Calculations on HfY3N4 in Cmmm, no. 65 with r²SCAN (remark: metallic, and in good metals electrons carry most of the heat) yield an electronic thermal conductivity by Wiedemann Franz at 300 K of 48 W/(m K), a bulk over shear modulus of 1.34, a longitudinal sound speed of 7.19 km/s, a transverse sound speed of 4.40 km/s, a mean sound speed of 4.86 km/s, a Debye temperature of 604 K and a minimum lattice thermal conductivity of 1.6 W/(m K). Calculations on Pd5YGe in P4/mmm, no. 123 with r²SCAN (remark: metallic, and in good metals electrons carry most of the heat) yield an electronic thermal conductivity by Wiedemann Franz at 300 K of 120 W/(m K), a bulk over shear modulus of 2.58, a longitudinal sound speed of 4.77 km/s, a transverse sound speed of 2.41 km/s, a mean sound speed of 2.70 km/s, a Debye temperature of 314 K and a minimum lattice thermal conductivity of 0.81 W/(m K). With r²SCAN, we obtain for BeRh in Pm-3m, no. 221 (remark: metallic, and in good metals electrons carry most of the heat) an electronic thermal conductivity by Wiedemann Franz at 300 K of 120 W/(m K), a bulk over shear modulus of 2.00, a longitudinal sound speed of 6.54 km/s, a transverse sound speed of 3.58 km/s, a mean sound speed of 3.99 km/s, a Debye temperature of 542 K and a minimum lattice thermal conductivity of 1.6 W/(m K). With r²SCAN, we obtain for AgPdSc2 in Fm-3m, no. 225 (remark: metallic, and in good metals electrons carry most of the heat) an electronic thermal conductivity by Wiedemann Franz at 300 K of 40 W/(m K), a bulk over shear modulus of 3.20, a longitudinal sound speed of 4.71 km/s, a transverse sound speed of 2.21 km/s, a mean sound speed of 2.49 km/s, a Debye temperature of 279 K and a minimum lattice thermal conductivity of 0.72 W/(m K).